* KNaTiF6 (space group P63mc, no. 186): r²SCAN atomic volume 17 A^3/atom
* AlAsO4 (space group I-4, no. 82): r2SCAN+rVV10 total magnetic moment per atom 0.0 μB/atom
* Al2MoTe4 (space group R-3m, no. 166): r2SCAN+rVV10 (remark: the magnetic order is undecided) maximum on-site magnetic moment 1.69 μB, saturation magnetisation μ_0M_s 0.00 T, E(lowest non-FM order) − E(FM) -1 meV per magnetic atom
* Ag2Se (space group Pnma): r2SCAN+rVV10 ρ_calc 8.48 g/cm³, energy of cohesion 3.12 eV/atom, DOS at E_F 0.081 per eV per atom [experiment: Ag2Se (P212121): cohesive energy = 2.91 eV per atom (heats of formation); Ag2Se (orthorhombic, P212121): density = 8.2 g/cm³]
* Ni9N (space group C2/m, no. 12): r²SCAN maximum on-site magnetic moment 0.81 μB, saturation magnetisation μ_0M_s 0.00 T, absolute DOS spin polarization at E_F 0.00 %, E(lowest non-FM order) − E(FM) -9 meV per magnetic atom
* Sc2O3 (space group R-3, no. 148): r²SCAN enthalpy of formation -3.8 eV/atom [experiment: Sc2O3 (Ia-3): formation enthalpy = -1908.7 kJ/mol (298 K)]
* Cs2MgGe4 (space group Imm2, no. 44): r²SCAN total magnetic moment per atom 0.0 μB/atom
* NaLiS (space group P4/nmm, no. 129): r2SCANh total magnetic moment per atom 0.0 μB/atom
* ZrNH (space group Pnma, no. 62): r²SCAN total magnetic moment per atom 0.0 μB/atom
* Mo3Mn (space group P4/mmm, no. 123), double counting: fixed, bands: r2scan, kelvin: 600: r2SCAN+DMFT at 600 K with a fixed double counting spectral weight on magnetic ions normalised to the total at the poorer edge of the DMFT energy gap, assigned 0 if there is no gap or a broad band sets it 0.00 %
* ScFe (space group Fd-3m, no. 227): r²SCAN enthalpy of formation -0.1 eV/atom
* CrSiO3 (space group Fmmm): r2SCAN+U modulus of rigidity (G) 57 GPa, modulus of elasticity in tension 143 GPa
* Sc2Pd5Bi3 (space group P4/mmm, no. 123): r2SCAN+rVV10 total magnetic moment per atom 0.0 μB/atom
* Mn11CoGe4 (space group Pmm2), (011) surface: r²SCAN specific surface energy 1.1 J m⁻²
* BaCu2S2 (space group P21/c, no. 14): a photovoltaic cell's simulation (drift-diffusion, with HSE06's gap and AMSET on r2SCAN's bands) laser power converter efficiency at a wavelength of 405 nm 49.4 %, FF (laser, λ = 405 nm) 88 %, J_sc/P_in (405 nm laser) 325 mA/W, PV cell open circuit voltage under laser light (λ = 405 nm) 1.73 V
* ordered Ba0.5Sr0.5Br2 (space group P21/m, no. 11): r²SCAN ρ_calc 4.59 g/cm³, formation energy ΔE_cp relative to the most competing phases 9 meV atom⁻¹, energy of cohesion 4.00 eV/atom